Li2TaNbO6 [P4/m], pressure: 5 GPa by PBE → conduction-band effective mass 0.46 mₑ
PbCd4Se5 [Imm2], (010) in-plane biaxial strain of +0.75% by PET-OMAD-S (machine-learned potential) → strain energy per atom 0.426 meV atom⁻¹, average in-plane stress (σ_xx + σ_yy)/2 (tensile > 0) 0.329 GPa
AlHf2NbO8 [Cmm2] by PET-OMat-S (machine-learned potential) → softest optical mode frequency at q = 0 (negative if unstable) 60.52 1/cm
Au [Fm-3m], at 4 GPa by PBE → average DOS within approximately ±0.2 eV of the Fermi level 0.285 states/eV per atom, ⟨v_F⟩ 13.43 10⁵ m/s
Sr2SbCl [P4/mmm] by SevenNet-l3i5 (machine-learned potential) → E_f -1.60 eV per atom
YScAlN3 [P3m1], (10-10) in-plane biaxial strain of -2.4% by PBEsol → V/N 10.9 Å³/atom
In2Al3P3As2 [R3m], (0001) in-plane biaxial strain of +1.6% by GFN1-xTB (tight binding) → V/N 23.8 Å³/atom
Cd2SSe [R3m], +5.4% shear strain between [11-20] and [0001] by PBE → mean nearest-neighbour (NN) spacing 2.596 Å, distance from selenium to the closest atom in its first coordination shell 2.650 Å, largest Se–ligand distance in the first coordination shell 2.686 Å